Calculated properties

Calculations on AlI2 on Al/Co-terminated CoAl(110) with 6.6 preadsorbed Cl atoms/nm² (lateral cell area: 0.91 nm²) with rev-vdW-DF2 (remark: an adsorbed state may be short-lived) yield a minimum bond length from adsorbed-species aluminum to surface cobalt of 2.33 Å, a shortest Al(adsorbate)–Al(surface) bond length of 3.00 Å, a minimum bond length from adsorbed-species iodine to surface cobalt of 2.64 Å, a minimum bond length from adsorbed-species iodine to surface aluminum of 3.17 Å and a d_max(Al-I) within the adsorbate of 2.84 Å.
Calculations on the band of the symmetric Mo-O stretch of O bonded to Mo (one mode per cell) at the reacting site after the step O-H* + MoO2Cl2 → O-MoO2Cl* + HCl on TiN(111) with 1 ML O in the next-layer N positions and H on one third of the O (A_cell = 0.9 nm²) with rev-vdW-DF2 (remark: such values missed their lab check in r2SCAN+rVV10; an idealized termination; the product may have lower forms) yield a harmonic wavenumber of 937 cm^-1.
Calculations on interstitial Co in Mo3Si (Pm-3n) with DFT (r2SCAN) (remark: not checked against measurements) yield a heat of solution of Co from bulk cobalt of 4.73 eV.
With rev-vdW-DF2, we obtain for Co/Si-terminated CoSi(100) precovered with 1.9 (EtCp) per nm², with SiH2Cl2 adsorbed (lateral cell area: 1.56 nm²) (remark: this method missed its lab check on clean surfaces; it may split as it lands) an adsorption energy, with more negative values meaning stronger binding of -1.78 eV.